Simulation summary

## FeRbO2 [#14]
r²SCAN+U results
calculated band gap E_g: 3.65 eV

## Sc2BiSe5 [#12]
r²SCAN+rVV10 results
calculated band gap E_g: 0.72 eV

## NbCu2O3 [#11]
DFT-r2SCAN results
calculated band gap E_g: 0.00 eV

## FeCN3H6Se2 [#2]
DFT-HSE06 results
calculated band gap E_g: 2.54 eV

## BaB5O7N [#4]
r²SCANh results
calculated band gap E_g: 8.38 eV

## Ti7B3 [#11]
DFT-r2SCAN results
calculated band gap E_g: 0.00 eV

## TiAl2Mn5K3O16 [#1]
DFT-HSE06 results
calculated band gap E_g: 2.39 eV

## NbCaO2N [#26]
DD-r²SCANH with spin-orbit coupling results
calculated band gap E_g: 3.12 eV
experiment: NbCaO2N (perovskite, Pnma): band gap = 2.0 eV

## WHfO4 [#113]
DFT-r2SCAN results
calculated band gap E_g: 0.00 eV

## SnCrAuTe5 [#6]
r²SCAN+rVV10 results
calculated band gap E_g: 0.00 eV

## CsRaLaMoO6 [F-43m]
DFT-HSE06 results
calculated band gap E_g: 3.27 eV

## SrGaS3 [C2]
DFT-r2SCAN results
calculated band gap E_g: 1.76 eV

## CdHgSe2 [#122]
HSE06+D3 results
calculated band gap E_g: 0.72 eV

## Cu3NiO4 [Pmma]
r²SCAN+U results
calculated band gap E_g: 1.06 eV

## BeZnMgS3 [#9]
r²SCAN+rVV10 results
calculated band gap E_g: 4.14 eV

## Mn2Li6ON2S [#7]
DFT-HSE06 results
calculated band gap E_g: 1.98 eV

## Hg2S2O7 [#5]
DFT-r2SCAN results
calculated band gap E_g: 3.67 eV

## ZrMgO3 [#161]
DFT-HSE06 results
calculated band gap E_g: 6.46 eV

## SnHgCs2O4 [#82]
DFT-HSE06 results
calculated band gap E_g: 2.50 eV

## orthorhombic Ru2Ge3
DFT-HSE06 results
calculated band gap E_g: 0.86 eV
experiment: band gap = 0.52 eV (orthorhombic, resistivity vs temperature)

## VInO4 [#62]
r²SCANh results
calculated band gap E_g: 4.25 eV

## In2TeSe2 [I41md]
DFT-HSE06 results
calculated band gap E_g: 2.20 eV

## SrCuIn4 [Cmcm], no spin
DFT-r2SCAN results
calculated band gap E_g: 0.00 eV

## CsP2N3F2 [#212]
HSEsol results
calculated band gap E_g: 5.23 eV